Computed values

Compound  System  Functional  Remark  Result
amorphous indium-zinc oxide (1:3 In:Zn)  Zn atom (bonded to 4 O at 1.92 to 2.07 Å), defect-free, melt-quenched sample 1  HSE06 on r2SCAN geometries  such values missed their lab check; a learned potential made the glass  quadrupole coupling C_Q of ⁶⁷Zn -20.7 MHz
amorphous indium-zinc oxide (1:2 In:Zn)  Zn atom (bonded to 4 O; 3.48 Å from the defect) at an O vacancy holding one H (charge +1; as H on metal; the missing O was bonded to 2 In and 2 Zn; nearest metals Zn at 1.9 Å, In at 2.1 Å, In at 2.3 Å, Zn at 2.9 Å and Zn at 3.5 Å)  HSE06 on r2SCAN geometries  such values missed their lab check; a learned potential made the glass  quadrupole coupling C_Q of ⁶⁷Zn -12.2 MHz
non-crystalline In–Ga–Zn oxide with [In]:[Ga]:[Zn] = 5:1:3  Zn atom (bonded to 4 O; 2.45 Å from the defect) at interstitial H (charge -1; as a hydroxyl; nearest metals Zn at 2.4 Å, Zn at 2.5 Å, In at 2.5 Å, In at 2.9 Å and In at 3.3 Å)  r2SCAN meta-GGA  such values missed their lab check; a learned potential made the glass; it may ionize in a larger cell; metals trap two of the electrons, and in HSE06 such forms are almost never as stable as charge +1; includes a lasting rearrangement of the glass  quadrupole coupling C_Q of ⁶⁷Zn 18.1 MHz; field-gradient asymmetry η 0.21
amorphous InGaZnO4 (cooled at 3 K/ps)  Zn atom (bonded to 4 O; to 5 O without the defect; 2.46 Å from the defect) at an O vacancy holding two H (charge 0; as two H on metals; the missing O was bonded to 1 In, 1 Ga and 2 Zn; nearest metals Ga at 1.9 Å, Zn at 2.2 Å, In at 2.4 Å, Zn at 2.5 Å and Ga at 3.5 Å)  LAK on r2SCAN geometries  such values missed their lab check; a learned potential made the glass  quadrupole coupling C_Q of ⁶⁷Zn -36.4 MHz
amorphous In-Ga-Zn oxide (In:Ga:Zn = 2:2:1)  Zn atom (bonded to 4 O; 2.46 Å from the defect) at interstitial H (charge -1; as a hydroxyl; nearest metals Ga at 2.4 Å, In at 2.4 Å, Zn at 2.5 Å, Zn at 2.7 Å and In at 3.1 Å)  LAK on r2SCAN geometries  such values missed their lab check; a learned potential made the glass; metals trap two of the electrons, and in HSE06 such forms are almost never as stable as charge +1; includes a lasting rearrangement of the glass  quadrupole coupling C_Q of ⁶⁷Zn -15.3 MHz
non-crystalline In–Ga–Zn oxide with [In]:[Ga]:[Zn] = 1:1:2  Zn atom (neighbours O at 1.93, 2.02, 2.02 and 2.03 Å; nearest metal Zn at 2.93 Å; 3.92 Å from the defect) at interstitial H (charge +1; as a hydroxyl; nearest metals Zn at 2.3 Å, In at 2.5 Å, Zn at 2.6 Å, In at 2.7 Å and Zn at 3.2 Å)  LAK on r2SCAN geometries  such values missed their lab check; a learned potential made the glass  quadrupole coupling C_Q of ⁶⁷Zn 17.3 MHz; field-gradient asymmetry η 0.60
amorphous gallium-zinc oxide (1:1 Ga:Zn)  Zn atom (bonded to 3 O; to 4 O without the defect; 2.50 Å from the defect) at an O vacancy (charge 0; the missing O was bonded to 1 Ga and 3 Zn; nearest metals Ga at 1.6 Å, Zn at 1.8 Å, Zn at 2.5 Å, Zn at 2.7 Å and Ga at 3.6 Å)  HSE06 on r2SCAN geometries  such values missed their lab check; a learned potential made the glass  quadrupole coupling C_Q of ⁶⁷Zn 46.8 MHz
amorphous gallium-zinc oxide (1:5 Ga:Zn)  Zn atom (bonded to 4 O at 1.90 to 2.10 Å), defect-free, melt-quenched sample 1  r2SCAN meta-GGA  such values missed their lab check; a learned potential made the glass  quadrupole coupling C_Q of ⁶⁷Zn 37.9 MHz; field-gradient asymmetry η 0.52
non-crystalline In–Ga–Zn oxide with [In]:[Ga]:[Zn] = 1:1:4  Zn atom (bonded to 3 O and 1 H; to 4 O without the defect; 1.95 Å from the defect) at an O vacancy holding two H (charge 0; as two H on metals; the missing O was bonded to 1 In and 3 Zn; nearest metals Zn at 1.9 Å, Zn at 2.1 Å, Zn at 2.3 Å, In at 2.6 Å and Zn at 3.1 Å)  HSE06 on r2SCAN geometries  such values missed their lab check; a learned potential made the glass  quadrupole coupling C_Q of ⁶⁷Zn 37.9 MHz
non-crystalline In–Ga–Zn oxide with [In]:[Ga]:[Zn] = 2:1:3  Zn atom (bonded to 4 O; 3.95 Å from the defect) at interstitial H (charge -1; as H on metal; nearest metals In at 1.7 Å, Ga at 2.6 Å, Zn at 2.7 Å, Ga at 2.8 Å and Zn at 3.1 Å)  r2SCAN meta-GGA  such values missed their lab check; a learned potential made the glass; usually not the lowest form at this charge; includes a lasting rearrangement of the glass  quadrupole coupling C_Q of ⁶⁷Zn 24.3 MHz; field-gradient asymmetry η 0.74
amorphous In-Ga-Zn oxide (In:Ga:Zn = 1:3:2)  Zn atom (bonded to 5 O at 2.00 to 2.31 Å), defect-free, quenched sample 1  LAK on r2SCAN geometries  such values missed their lab check; a learned potential made the glass; the sign means little, as η is near 1  quadrupole coupling C_Q of ⁶⁷Zn -19.5 MHz
amorphous In-Ga-Zn oxide (In:Ga:Zn = 2:1:1)  Zn atom (bonded to 4 O at 1.92 to 2.13 Å), defect-free, quenched sample 3  r2SCAN with semicore states  such values missed their lab check; a learned potential made the glass  quadrupole coupling C_Q of ⁶⁷Zn 20.0 MHz
non-crystalline In–Ga–Zn oxide with [In]:[Ga]:[Zn] = 3:1:2  Zn atom (bonded to 4 O; 3.81 Å from the defect) at an O vacancy (charge 0; the missing O was bonded to 1 In, 2 Ga and 1 Zn; nearest metals In at 1.7 Å, Ga at 2.0 Å, Zn at 2.1 Å, Ga at 2.2 Å and In at 3.7 Å)  HSE06 on r2SCAN geometries  such values missed their lab check; a learned potential made the glass; it may ionize in a larger cell  quadrupole coupling C_Q of ⁶⁷Zn 11.2 MHz
amorphous gallium-zinc oxide (5:1 Ga:Zn)  Zn atom (bonded to 5 O; to 4 O without the defect; 3.48 Å from the defect) at interstitial H (charge -1; as a hydroxyl; nearest metals Ga at 2.5 Å, Ga at 2.6 Å, Ga at 2.6 Å, Ga at 2.7 Å and Ga at 2.8 Å)  HSE06 on r2SCAN geometries  such values missed their lab check; a learned potential made the glass; metals trap two of the electrons, and in HSE06 such forms are almost never as stable as charge +1  quadrupole coupling C_Q of ⁶⁷Zn 15.2 MHz
non-crystalline In–Ga–Zn oxide with [In]:[Ga]:[Zn] = 2:1:2  Zn atom (bonded to 4 O; 3.47 Å from the defect) at interstitial H (charge -1; as H on metal; nearest metals Zn at 1.6 Å, Zn at 1.7 Å, Ga at 2.8 Å, Zn at 3.3 Å and Ga at 3.3 Å)  HSE06 on r2SCAN geometries  such values missed their lab check; a learned potential made the glass; usually not the lowest form at this charge  quadrupole coupling C_Q of ⁶⁷Zn 22.5 MHz
non-crystalline In–Ga–Zn oxide with [In]:[Ga]:[Zn] = 5:1:6  Zn atom (bonded to 4 O; to 5 O without the defect; 2.58 Å from the defect) at an O vacancy (charge 0; the missing O was bonded to 1 In and 3 Zn; nearest metals In at 1.5 Å, Zn at 1.8 Å, Zn at 1.9 Å, Zn at 2.6 Å and Zn at 3.0 Å)  r2SCAN meta-GGA  such values missed their lab check; a learned potential made the glass  quadrupole coupling C_Q of ⁶⁷Zn 10.6 MHz; field-gradient asymmetry η 0.35
amorphous indium-zinc oxide (1:5 In:Zn)  Zn atom (neighbours O at 1.97, 1.97, 1.99 and 2.02 Å; nearest metal Zn at 2.89 Å; 3.48 Å from the defect) at an O vacancy (charge +2; the missing O was bonded to 4 Zn; nearest metals Zn at 1.9 Å, Zn at 2.0 Å, Zn at 2.1 Å, Zn at 2.5 Å and Zn at 2.9 Å)  LAK on r2SCAN geometries  such values missed their lab check; a learned potential made the glass  quadrupole coupling C_Q of ⁶⁷Zn -13.5 MHz; field-gradient asymmetry η 0.79
non-crystalline In–Ga–Zn oxide with [In]:[Ga]:[Zn] = 4:2:3  Zn atom (bonded to 4 O; 2.30 Å from the defect) at interstitial H (charge -1; as H on metal; nearest metals In at 1.8 Å, Zn at 2.3 Å, In at 2.8 Å, Zn at 3.0 Å and Zn at 3.1 Å)  HSE06 on r2SCAN geometries  such values missed their lab check; a learned potential made the glass; usually not the lowest form at this charge  quadrupole coupling C_Q of ⁶⁷Zn -33.8 MHz
amorphous indium-zinc oxide (1:1 In:Zn)  Zn atom (bonded to 4 O; 3.43 Å from the defect) at an O vacancy holding two H (charge +2; as one H on metal and a hydroxyl; the missing O was bonded to 4 In; nearest metals In at 2.0 Å, In at 2.1 Å, In at 2.4 Å, In at 2.6 Å and In at 3.5 Å)  LAK on r2SCAN geometries  such values missed their lab check; a learned potential made the glass  quadrupole coupling C_Q of ⁶⁷Zn 12.8 MHz